{"compound": "InPt5As", "space_group": "P4/mmm, #123", "method": "r2SCAN with spin-orbit coupling", "signed inversion gap at the r2SCAN level (positive if normal, negative if inverted) [eV]": -2.48}
{"compound": "SrLiSb", "space_group": "Pnma, #62", "method": "r2SCAN with spin-orbit coupling", "signed inversion gap at the r2SCAN level (positive if normal, negative if inverted) [eV]": 1.43}
{"compound": "ZrAsTe", "space_group": "Immm, #71", "method": "r2SCAN with spin-orbit coupling", "signed inversion gap at the r2SCAN level (positive if normal, negative if inverted) [eV]": -1.83}
{"compound": "Pb2Pt3Se2", "space_group": "Cmcm, #63", "method": "r2SCAN with spin-orbit coupling", "signed inversion gap at the r2SCAN level (positive if normal, negative if inverted) [eV]": -0.11}
{"compound": "InAsTe", "space_group": "Pnma, #62", "method": "r2SCAN with spin-orbit coupling", "signed inversion gap at the r2SCAN level (positive if normal, negative if inverted) [eV]": 0.71}